Within DFT-r2SCAN, Pt<sub>2</sub>ZrHfLa<sub>2</sub> in Ibam is found to have an absorption of a small sphere in water (400 to 700 nm) of 18 μm²/μm³ and an absorption of a small sphere in water (700 to 1350 nm) of 6.1 μm²/μm³.

Within DFT-r2SCAN, Sn<sub>4</sub>Ni<sub>3</sub> in R-3m is found to have an absorption of a small sphere in water (400 to 700 nm) of 13 μm²/μm³ and an absorption of a small sphere in water (700 to 1350 nm) of 5.4 μm²/μm³.

Within DFT-r2SCAN, GaMgSr<sub>2</sub> in Fm-3m is found to have an absorption of a small sphere in water (400 to 700 nm) of 28 μm²/μm³ and an absorption of a small sphere in water (700 to 1350 nm) of 7.0 μm²/μm³.

Within DFT-r2SCAN, dysprosium nickel borocarbide in I4/mmm is found to have an absorption of a small sphere in water (400 to 700 nm) of 17 μm²/μm³ and an absorption of a small sphere in water (700 to 1350 nm) of 7.0 μm²/μm³.

AgAsSe in Pnma was studied in r2SCAN+rVV10, where its absorption of a small sphere in water (400 to 700 nm) equals 9.8 μm²/μm³ and its absorption of a small sphere in water (700 to 1350 nm) equals 3.3 μm²/μm³.

Pt<sub>8</sub>LaSrB<sub>2</sub> in P6/mmm was studied in DFT-r2SCAN, where its absorption of a small sphere in water (400 to 700 nm) equals 15 μm²/μm³ and its absorption of a small sphere in water (700 to 1350 nm) equals 5.1 μm²/μm³.

Ga<sub>4</sub>Ag<sub>5</sub>Ba<sub>2</sub> in C2/m was studied in DFT-r2SCAN, where its absorption of a small sphere in water (400 to 700 nm) equals 20 μm²/μm³ and its absorption of a small sphere in water (700 to 1350 nm) equals 6.2 μm²/μm³.

BiBa<sub>3</sub>Sb<sub>2</sub>O<sub>9</sub> in P-3m1 was studied in DFT-r2SCAN, where its absorption of a small sphere in water (400 to 700 nm) equals 11 μm²/μm³ and its absorption of a small sphere in water (700 to 1350 nm) equals 6.0 μm²/μm³.

Ca2AuTe in Cmcm was studied in r2SCAN+rVV10, where its absorption of a small sphere in water (400 to 700 nm) equals 11 μm²/μm³ and its absorption of a small sphere in water (700 to 1350 nm) equals 14 μm²/μm³.

Within DFT-r2SCAN, AlZn<sub>2</sub>Pt<sub>2</sub>NiZr<sub>3</sub> in Amm2 is found to have an absorption of a small sphere in water (400 to 700 nm) of 14 μm²/μm³ and an absorption of a small sphere in water (700 to 1350 nm) of 4.6 μm²/μm³.

Within DFT-r2SCAN, ThAm2O6 in P-3m1 is found to have an absorption of a small sphere in water (400 to 700 nm) of 4.4 μm²/μm³ and an absorption of a small sphere in water (700 to 1350 nm) of 14 μm²/μm³.

V<sub>2</sub>ScBaO<sub>8</sub> in P-3m1 was studied in DFT-r2SCAN, where its absorption of a small sphere in water (400 to 700 nm) equals 1.6 μm²/μm³ and its absorption of a small sphere in water (700 to 1350 nm) equals 1.4 μm²/μm³.

Within DFT-r2SCAN, Zr5Au3B in P63/mcm is found to have an absorption of a small sphere in water (400 to 700 nm) of 17 μm²/μm³ and an absorption of a small sphere in water (700 to 1350 nm) of 4.0 μm²/μm³.

Within DFT-r2SCAN, Ru<sub>5</sub>Si<sub>3</sub> in P6<sub>3</sub>/mcm is found to have an absorption of a small sphere in water (400 to 700 nm) of 13 μm²/μm³ and an absorption of a small sphere in water (700 to 1350 nm) of 4.4 μm²/μm³.

Within DFT-r2SCAN, CaZn2 in Imma is found to have an absorption of a small sphere in water (400 to 700 nm) of 20 μm²/μm³ and an absorption of a small sphere in water (700 to 1350 nm) of 4.9 μm²/μm³.

Within DFT-r2SCAN, InBa<sub>2</sub>Ge<sub>3</sub> in Cm is found to have an absorption of a small sphere in water (400 to 700 nm) of 11 μm²/μm³ and an absorption of a small sphere in water (700 to 1350 nm) of 6.3 μm²/μm³.